Simulation summary

When Ru on Al's site in Ru2Al3 (I4/mmm) (the 2a Al site) is calculated with r2SCAN + dilute-defect thermodynamics (remark: not checked against measurements), the effective E<sub>f</sub> of the defect in stoichiometric material at low T is 1.78 eV.

When Al on Cu's site in Cu3Al (Pmmn) (the 2b Cu site, with the a axis shorter than b) is calculated with PBEsol + dilute-defect thermodynamics (remark: not checked against measurements), the effective E<sub>f</sub> of the defect in stoichiometric material at low T is 0.42 eV.

When Al<sub>i</sub> in copper dialuminide (#140) (displacing one Cu atom from its lattice site) is calculated with r2SCAN + dilute-defect thermodynamics (remark: not checked against measurements), the effective E<sub>f</sub> of the defect in stoichiometric material at low T is 1.58 eV.

When Lu<sub>i</sub> in Al<sub>3</sub>Lu (#221) (displacing one Al atom from its lattice site) is calculated with RPBE + dilute-defect thermodynamics (remark: not checked against measurements), the effective E<sub>f</sub> of the defect in stoichiometric material at low T is 3.32 eV.

When Ni<sub>Si</sub> in nickel monosilicide (#62) is calculated with r2SCAN + dilute-defect thermodynamics (remark: not checked against measurements), the effective E<sub>f</sub> of the defect in stoichiometric material at low T is 1.72 eV.

We ran r2SCAN + dilute-defect thermodynamics on V<sub>Al</sub> in Mo<sub>3</sub>Al (#223) (remark: not checked against measurements) and found that its effective E<sub>f</sub> of the defect in stoichiometric material at low T is 3.14 eV.

When V<sub>Lu</sub> in Al<sub>2</sub>Lu (#227) is calculated with r2SCAN + dilute-defect thermodynamics (remark: not checked against measurements), the effective E<sub>f</sub> of the defect in stoichiometric material at low T is 1.89 eV.

When Si<sub>W</sub> in pentatungsten trisilicide (#140) (tungsten site at Wyckoff position 4b) is calculated with PBEsol + dilute-defect thermodynamics (remark: not checked against measurements), the effective E<sub>f</sub> of the defect in stoichiometric material at low T is 1.48 eV.

We ran RPBE + dilute-defect thermodynamics on Al<sub>Ni</sub> in Ni<sub>5</sub>Al<sub>3</sub> (#65) (Ni(4e) site, setting with a < b) (remark: not checked against measurements) and found that its effective E<sub>f</sub> of the defect in stoichiometric material at low T is 1.22 eV.

We ran r2SCAN + dilute-defect thermodynamics on antisite vanadium on the Al sublattice in vanadium trialuminide (#139) (Al 4d site, D0_22 structure) (remark: not checked against measurements; it's magnetic in only some functionals) and found that its effective E<sub>f</sub> of the defect in stoichiometric material at low T is 1.70 eV.

We ran r2SCAN + dilute-defect thermodynamics on Al on Nb's site in Al3Nb (I4/mmm) (D022 structure) (remark: not checked against measurements) and found that its effective E<sub>f</sub> of the defect in stoichiometric material at low T is 2.75 eV.

We ran PBEsol + dilute-defect thermodynamics on off-center Si on La's site in LaSi2 (I41/amd) (remark: not checked against measurements) and found that its effective E<sub>f</sub> of the defect in stoichiometric material at low T is 1.32 eV.